monoclinic AgV2O6 in C2/c, no. 15 by r2SCAN (remark: elastically unstable) => elastic tensor component C11 62.4 GPa, elastic tensor component C12 35.9 GPa, elastic tensor component C13 31.1 GPa, elastic tensor component C22 39.2 GPa, elastic tensor component C23 12.8 GPa, elastic tensor component C33 72.7 GPa
triclinic C17H16N2 in P-1, no. 2 by r2SCAN+rVV10 => volume per atom 9 Å3/atom
orthorhombic KNaTiS3 in Cmcm, no. 63 by r2SCAN+rVV10 => theoretical min. direct gap 1.58 eV
C22H22CoN4O6 in P-1 by r2SCAN+rVV10 => net magnetization 0.1 μ_B/atom
rhombohedral In2Sn5 in R-3m, no. 166 by r2SCAN => nearest-neighbour Sn–Sn distance 3.22 Å, NN In–Sn separation 3.25 Å
Sr2Ca(BO3)2 in C2/m by HSE06 => theoretical E_g 5.7 eV
cubic Laves phase PuNi2 by r2SCAN => real part of the relative permittivity at 633 nm -5.2, absorptive part ε_2 of the complex permittivity for 633 nm light 27
Rh4Pt3Cu in C2/m by r2SCAN => volume per atom 14 Å3/atom
rhombohedral CaRuO3 in R-3c, no. 167 by r2SCAN => magnitude of e²qQ/h at the Ru site 13.1 MHz, highest Ru NQR frequency 3.93 MHz, main component V_zz of the EFG tensor at O 9.07 ×10²¹ V/m², (V_xx − V_yy)/V_zz at the O site 0.03, magnitude of e²qQ/h at the O site 5.62 MHz, highest O NQR frequency 1.68 MHz
orthorhombic MgPd6Ga5 in Cmmm, no. 65 by r2SCAN => Im ε_inter at ħω = 0.5 eV 70, Im ε_inter at ħω = 0.75 eV 21, Im ε_inter at ħω = 1 eV 8.7, Im ε_inter at ħω = 1.25 eV 5.6, Im ε_inter at ħω = 1.5 eV 4.8, Im ε_inter at ħω = 2 eV 4.4
rhombohedral Y3Ag3SnS8 in R-3m, no. 166 by r2SCAN => rigidity modulus 18.8 GPa, Young's modulus 51.1 GPa, Poisson's ratio ν 0.36, crystal density 4.73 g/cm³, bulk modulus under hydrostatic loading 59.3 GPa, universal anisotropy index A^U 2.9
α-RuP4 in P21/c by r2SCAN => mean net atomic charge of Ru from Bader analysis 0.20 e, mean net atomic charge of P from Bader analysis -0.05 e